DFT results

| crystal | space group | system | method | remark | result |
|---|---|---|---|---|---|
| Sc$_{2}$InO (scandium indium oxide) | P6$_{3}$/mmc, no. 194 | temperature: 300 | r²SCAN | without scattering by electrons; metallic, and in good metals electrons carry most of the heat; the lattice part leaves out scattering by electrons, so may be too high | lattice thermal conductivity along the most conductive direction at 300 K (BTE, r2SCAN) 11.38 W/mK; mean κ$_{lat}$ at 300 K with no phonon–isotope scattering (r2SCAN phonon BTE) 10.06 W/mK; κ$_{ph}$,a (300 K, r2SCAN BTE) 11.38 W/mK; b-axis lattice thermal conductivity at 300 K from the Boltzmann transport equation with r2SCAN 11.38 W/mK; lattice thermal conductivity along the c axis at 300 K (BTE, r2SCAN) 7.36 W/mK |
| KCuTe (potassium copper telluride) | P6$_{3}$/mmc, no. 194 | - | r2SCAN+rVV10 | - | lattice thermal conductivity along the most conductive direction at 300 K (BTE, r2SCAN) 3.98 W/mK |
| tetragonal scheelite BiVO$_{4}$ | I4$_{1}$/a, no. 88 | - | r²SCAN | - | lattice thermal conductivity along the most conductive direction at 300 K (BTE, r2SCAN) 1.77 W/mK |
| ZnAlSbTe | Pmn2$_{1}$, no. 31 | temperature: 300, grain: 20 | r²SCAN | - | lattice thermal conductivity along the most conductive direction at 300 K (BTE, r2SCAN) 14.98 W/mK; mean κ$_{lat}$ at 300 K with no phonon–isotope scattering (r2SCAN phonon BTE) 14.79 W/mK; τ$_{4ph}$⁻¹/τ$_{tot}$⁻¹ for heat-carrying modes (r2SCAN-BTE, T = 300 K) 13.9 %; phonon mean free path at 50% cumulative lattice thermal conductivity at 300 K (BTE, r2SCAN) 204.3 nm; κ$_{ph}$,a (300 K, r2SCAN BTE) 14.98 W/mK; b-axis lattice thermal conductivity at 300 K from the Boltzmann transport equation with r2SCAN 14.16 W/mK |
| SnSeS | P2$_{1}$/c, no. 14 | - | r2SCAN+rVV10 | - | lattice thermal conductivity along the most conductive direction at 300 K (BTE, r2SCAN) 1.81 W/mK |
| SrNd$_{4}$Si$_{3}$O$_{13}$ | P6$_{3}$, no. 173 | - | r²SCAN | - | lattice thermal conductivity along the most conductive direction at 300 K (BTE, r2SCAN) 1.90 W/mK |
| CdZn$_{3}$O$_{4}$ (cadmium zinc oxide) | P$\bar{4}$3m, no. 215 | - | r2SCAN+rVV10 | - | lattice thermal conductivity along the most conductive direction at 300 K (BTE, r2SCAN) 15.84 W/mK |
| MgCdSe2 | Pna21 | temperature: 300 | r2SCAN+rVV10 | - | lattice thermal conductivity along the most conductive direction at 300 K (BTE, r2SCAN) 4.73 W/mK; mean κ$_{lat}$ at 300 K with no phonon–isotope scattering (r2SCAN phonon BTE) 4.34 W/mK; τ$_{4ph}$⁻¹/τ$_{tot}$⁻¹ for heat-carrying modes (r2SCAN-BTE, T = 300 K) 17.6 %; phonon mean free path at 50% cumulative lattice thermal conductivity at 300 K (BTE, r2SCAN) 112.9 nm; κ$_{ph}$,a (300 K, r2SCAN BTE) 3.91 W/mK; b-axis lattice thermal conductivity at 300 K from the Boltzmann transport equation with r2SCAN 4.12 W/mK |
| rutile GeO$_{2}$ | P4$_{2}$/mnm, no. 136 | - | r²SCAN | - | lattice thermal conductivity along the most conductive direction at 300 K (BTE, r2SCAN) 62.27 W/mK |
| CuZnBeInSe$_{4}$ | I$\bar{4}$, no. 82 | temperature: 300, grain: 20 | r2SCAN+rVV10 | - | lattice thermal conductivity along the most conductive direction at 300 K (BTE, r2SCAN) 8.40 W/mK; mean κ$_{lat}$ at 300 K with no phonon–isotope scattering (r2SCAN phonon BTE) 8.26 W/mK; τ$_{4ph}$⁻¹/τ$_{tot}$⁻¹ for heat-carrying modes (r2SCAN-BTE, T = 300 K) 14.4 %; phonon mean free path at 50% cumulative lattice thermal conductivity at 300 K (BTE, r2SCAN) 132.6 nm; κ$_{ph}$,a (300 K, r2SCAN BTE) 8.40 W/mK; b-axis lattice thermal conductivity at 300 K from the Boltzmann transport equation with r2SCAN 8.40 W/mK |
| Sr$_{3}$Sc(BO$_{3}$)$_{3}$ | R$\bar{3}$, no. 148 | - | r²SCAN | - | lattice thermal conductivity along the most conductive direction at 300 K (BTE, r2SCAN) 2.33 W/mK |
| GeSi$_{2}$O$_{6}$ | C2/c, no. 15 | - | r²SCAN | - | lattice thermal conductivity along the most conductive direction at 300 K (BTE, r2SCAN) 4.76 W/mK |
| Sr2Ga2S5 | Pbca | - | r²SCAN | - | lattice thermal conductivity along the most conductive direction at 300 K (BTE, r2SCAN) 1.68 W/mK |
| Sr$_{5}$MoN$_{5}$ (strontium molybdenum nitride) | C2/m, no. 12 | - | r2SCAN+rVV10 | - | lattice thermal conductivity along the most conductive direction at 300 K (BTE, r2SCAN) 2.61 W/mK |
| SrCaLaBiO$_{6}$ | Pc, no. 7 | - | r²SCAN | - | lattice thermal conductivity along the most conductive direction at 300 K (BTE, r2SCAN) 2.46 W/mK |
| Mg$_{4}$VO$_{5}$ (magnesium vanadium oxide) | C2/m, no. 12 | temperature: 300 | r²SCAN | without scattering by spins | lattice thermal conductivity along the most conductive direction at 300 K (BTE, r2SCAN) 31.83 W/mK; mean κ$_{lat}$ at 300 K with no phonon–isotope scattering (r2SCAN phonon BTE) 28.82 W/mK; κ$_{ph}$,a (300 K, r2SCAN BTE) 27.41 W/mK; b-axis lattice thermal conductivity at 300 K from the Boltzmann transport equation with r2SCAN 31.83 W/mK; lattice thermal conductivity along the c axis at 300 K (BTE, r2SCAN) 21.98 W/mK |
| FeSi-type RuGe | - | - | r²SCAN | - | lattice thermal conductivity along the most conductive direction at 300 K (BTE, r2SCAN) 8.95 W/mK; r2SCAN gain in phonon thermal conductivity at 300 K with all elements monoisotopic 4.2 % |
| Ca$_{2}$PBr | R$\bar{3}$m, no. 166 | - | r2SCAN+rVV10 | - | lattice thermal conductivity along the most conductive direction at 300 K (BTE, r2SCAN) 3.18 W/mK |
| Cs3Bi7Se12 | Cm | - | r²SCAN | - | lattice thermal conductivity along the most conductive direction at 300 K (BTE, r2SCAN) 0.90 W/mK |
| Li2Si2O5 | Ccc2 | - | r²SCAN | - | lattice thermal conductivity along the most conductive direction at 300 K (BTE, r2SCAN) 11.13 W/mK |
| Sr6YSc(BO3)6 | R-3 | - | r²SCAN | - | lattice thermal conductivity along the most conductive direction at 300 K (BTE, r2SCAN) 1.77 W/mK |
| In$_{3}$AsS$_{3}$ | Cm, no. 8 | - | r2SCAN+rVV10 | - | lattice thermal conductivity along the most conductive direction at 300 K (BTE, r2SCAN) 3.72 W/mK |
| Mn$_{3}$PdS$_{6}$ (manganese palladium sulfide) | C2/m, no. 12 | temperature: 300 | r²SCAN | without scattering by electrons or spins | lattice thermal conductivity along the most conductive direction at 300 K (BTE, r2SCAN) 2.30 W/mK; mean κ$_{lat}$ at 300 K with no phonon–isotope scattering (r2SCAN phonon BTE) 1.63 W/mK; κ$_{ph}$,a (300 K, r2SCAN BTE) 1.26 W/mK; b-axis lattice thermal conductivity at 300 K from the Boltzmann transport equation with r2SCAN 2.30 W/mK; lattice thermal conductivity along the c axis at 300 K (BTE, r2SCAN) 1.26 W/mK |
| MgZn$_{2}$As$_{2}$ (magnesium zinc arsenide) | P$\bar{3}$m1, no. 164 | temperature: 300 | r²SCAN | - | lattice thermal conductivity along the most conductive direction at 300 K (BTE, r2SCAN) 2.81 W/mK; mean κ$_{lat}$ at 300 K with no phonon–isotope scattering (r2SCAN phonon BTE) 2.48 W/mK; τ$_{4ph}$⁻¹/τ$_{tot}$⁻¹ for heat-carrying modes (r2SCAN-BTE, T = 300 K) 10.7 %; phonon mean free path at 50% cumulative lattice thermal conductivity at 300 K (BTE, r2SCAN) 12.1 nm; κ$_{ph}$,a (300 K, r2SCAN BTE) 2.81 W/mK; b-axis lattice thermal conductivity at 300 K from the Boltzmann transport equation with r2SCAN 2.81 W/mK |